First-principles data

NiGa2Se4 in I-42m, +1% biaxial strain in the (001) plane / PBE / cell parameter a: 5.509 Å / c lattice constant: 11.35 Å / density ρ: 4.957 g/cc / nearest-neighbor distance averaged over all atoms: 2.402 Å / shortest center-to-vertex distance in the Se coordination polyhedron: 2.375 Å / distance from Se to its farthest first-shell neighbor: 2.472 Å
CdZn3Te4 in Amm2, +2.4% uniaxial strain along [001], other dimensions held / AM05 / strain energy per atom: 3.588 meV/atom / uniaxial stress (tension positive): 1.602 GPa